First-principles data

With r2SCAN, we obtain for Lu₇Pd₂Te₂ (space group Imm2) (DFT-r2SCAN optimised structure, a0 < c0 < b0) a product of bulk resistivity and electron mean free path for current along a, with constant mean free path of 11.9 ×10⁻¹⁶ Ω m², a (ρ₀λ)_b, constant mean free path of 138 ×10⁻¹⁶ Ω m², a product of bulk resistivity and electron mean free path for current along c, with constant mean free path of 78.9 ×10⁻¹⁶ Ω m² and a product of bulk resistivity and electron mean free path ρ0λ (constant λ, conductivity averaged over directions) of 28.9 ×10⁻¹⁶ Ω m².